Computed values

ReLi3O4 (space group I-42m), at a pressure of 10 GPa by LDA => calculated energy gap 0.27 eV
Ba2CoGa (space group R3m), +1% uniaxial strain along [11-20] by r2SCAN => unit cell dimension a 4.276 angstrom, length of lattice vector c 26.78 angstrom, density ρ 4.697 g/cc, average nearest-neighbour interatomic distance 2.871 angstrom, minimum first-shell coordination distance d_min of Co 2.468 angstrom, largest Co–ligand distance in the first coordination shell 2.486 angstrom
AuHf4N2S (space group P-6m2) by r2SCAN => ρ_ab (phonon-limited, 300 K) 34.35 uOhm cm, e-ph resistivity at 300 K (I ∥ c) 90.66 uOhm cm, electron-phonon coupling parameter 0.463, electron mean free path λ (300 K) 5.407 nm
cesium strontium fluoride (space group R-3c) by LDA => calculated energy gap 6.16 eV